First-principles data

| Compound | Space group | Functional | net magnetization [μB per atom] |
|---|---|---|---|
| NaTlFe₂I₈ | C2/m | r2SCAN+U+rVV10 | 0.00 |
| Ti₅MnSn₃ | P6₃/mcm | DFT (r2SCAN) | 0.00 |
| Ba₂SrSnN | P4/mmm | r2SCAN+rVV10 | 0.16 |
| KFe2Se3 | Cmcm | DFT (r2SCAN) | 0.00 |
| La₃FeCu | C2/m | DFT (r2SCAN) | 0.55 |
| LaYCo | P21/m | DFT (r2SCAN) | 0.00 |
| CoPtZnAl | F4̄3m | DFT (r2SCAN) | 0.00 |
| MnPt₅Zn₄ | P4/mmm | DFT (r2SCAN) | 0.00 |
| La₂CoRh₃As₄ | P4̄m2 | DFT (r2SCAN) | 0.00 |
| NaCeTi2O6 | Pmn21 | r2SCAN+U | 0.00 |
| LiAcNpO₅ | C2/c | DFT (r2SCAN) | 0.00 |
| RbAmTe2 | P63/mmc | r2SCAN+rVV10 | 0.00 |
| Y₅Zn | C2/m | DFT (r2SCAN) | 0.00 |
| SrNpZrO₆ | P3̄1c | r2SCAN+U | 0.11 |
| V₅MoRh₂ | Amm2 | DFT (r2SCAN) | 0.12 |
| MnNiCu₂ | I4/mmm | DFT (r2SCAN) | 1.10 |
| Ba₂YCu₃O₆F | Pmmm | DFT (r2SCAN) | 0.00 |
| NaCoF3 | Pnma | r2SCAN+U | 0.00 |
| Sr₂CuO₂IBr | I4mm | r2SCAN+U+rVV10 | 0.00 |
| TiV₂Ir | Ama2 | DFT (r2SCAN) | 0.00 |
| Rb₄(O₂)₃ | Fdd2 | DFT (r2SCAN) | 0.10 |
| Tl3CeSb2Se6 | C2/m | r2SCAN+rVV10 | 0.08 |
| Nb₁₄VSn | P4/mmm | DFT (r2SCAN) | 0.00 |
| EuSc₃(BO₃)₄ | C2/c | DFT (r2SCAN) | 0.30 |
| BaCe2NiS5 | I4/mcm | DFT (r2SCAN) | 0.00 |
| CsNp(AsO₄)₂ | P3̄ | DFT (r2SCAN) | 0.17 |
| CaLa₄Mg | P4/mmm | DFT (r2SCAN) | 0.00 |
| CaCu₂GaF₈ | C2/m | r2SCAN+U | 0.08 |
| RhPt₂Au | P4mm | DFT (r2SCAN) | 0.46 |
| MgZrNi₁₀ | Pmmm | DFT (r2SCAN) | 0.34 |
| SrCoNiP₂ | I4̄m2 | DFT (r2SCAN) | 0.00 |
| NiRh₄CuIn₂ | P4/mmm | DFT (r2SCAN) | 0.32 |